Simulation summary

compound	theory	remark	result
oxygen on Tb(0001)	the mean of r2SCAN and BEEF-vdW	unreliable for Cr and the heavier lanthanides	adsorption energy of oxygen at a coverage of 1/4 ML -6.08 eV; E_ads(O) from 1/4 to 1/2 ML -6.17 eV; differential O chemisorption energy (1/2 → 1 ML) -6.39 eV; perpendicular stretch frequency ν⊥ of O adatoms at 1/4 ML 238 cm⁻¹; energy change on swapping the surface and subsurface layers under oxygen 0.00 eV/atom
oxygen on a monolayer of Tc on Pd(111) at -3% strain	r2SCAN (VASP, four layers)	-	adsorption energy of oxygen at a coverage of 1/4 ML -3.71 eV; perpendicular stretch frequency ν⊥ of O adatoms at 1/4 ML 509 cm⁻¹
O adlayer on a monolayer Mo film atop Rh on the Ir(111) substrate	r2SCAN (VASP, four layers)	-	adsorption energy of oxygen at a coverage of 1/4 ML -4.37 eV; E_ads(O) from 1/4 to 1/2 ML -4.35 eV
O adsorbed on monolayer Ir on Pt/Pd(111) under +1.7% strain	r2SCAN (VASP, free layers: 2, k points: 12, layers: 4, spin orbit: False)	-	adsorption energy of oxygen at a coverage of 1/4 ML -2.52 eV; perpendicular stretch frequency ν⊥ of O adatoms at 1/4 ML 424 cm⁻¹
oxygen on a -1% strained ruthenium (0001) surface with a layer of rhodium just beneath the top atomic layer	r2SCAN (VASP, free layers: 2, k points: 16, layers: 6)	-	adsorption energy of oxygen at a coverage of 1/4 ML -3.03 eV; perpendicular stretch frequency ν⊥ of O adatoms at 1/4 ML 498 cm⁻¹
O adlayer on a monolayer Al film atop Ag on the Au(111) substrate	the mean of r2SCAN and BEEF-vdW	-	adsorption energy of oxygen at a coverage of 1/4 ML -4.39 eV; perpendicular stretch frequency ν⊥ of O adatoms at 1/4 ML 321 cm⁻¹; energy change on swapping the surface and subsurface layers under oxygen 1.9 eV/atom
O adsorbed on monolayer Pt on Ir/Ru(0001) under +3.5% strain	RPA (VASP)	-	adsorption energy of oxygen at a coverage of 1/4 ML -1.05 eV; E_ads(O) from 1/4 to 1/2 ML -0.32 eV
O-covered Nb(110) under a strain of +2%	HSE06 (VASP, free layers: 3, layers: 6)	-	adsorption energy of oxygen at a coverage of 1/4 ML -5.13 eV; work function change at 1/4 ML -0.27 eV
oxygen on a -2% strained tantalum (110) surface with a layer of iridium just beneath the top atomic layer	r2SCAN (VASP, free layers: 3, k points: 12, layers: 6)	-	adsorption energy of oxygen at a coverage of 1/4 ML -5.28 eV; E_ads(O) from 1/4 to 1/2 ML -5.22 eV; differential O chemisorption energy (1/2 → 1 ML) -4.08 eV
O adsorbed on monolayer Rh on Ru/Os(0001) under +1.6% strain	r2SCAN (our DFT code, free layers: 2, k points: 12, layers: 4, spin orbit: False)	-	adsorption energy of oxygen at a coverage of 1/4 ML -2.17 eV; E_ads(O) from 1/4 to 1/2 ML -1.54 eV
adsorbed oxygen on a single-layer Pt skin on Os(0001) (slab strained by +4.5%)	the mean of r2SCAN and BEEF-vdW	-	adsorption energy of oxygen at a coverage of 1/4 ML -0.84 eV; E_ads(O) from 1/4 to 1/2 ML -0.56 eV; differential O chemisorption energy (1/2 → 1 ML) 0.48 eV; perpendicular stretch frequency ν⊥ of O adatoms at 1/4 ML 413 cm⁻¹; energy change on swapping the surface and subsurface layers under oxygen 0.17 eV/atom
O-covered Ir(111) under a strain of +5%	r2SCAN (VASP, free layers: 2, k points: 12, layers: 4)	-	adsorption energy of oxygen at a coverage of 1/4 ML -2.31 eV; E_ads(O) from 1/4 to 1/2 ML -1.56 eV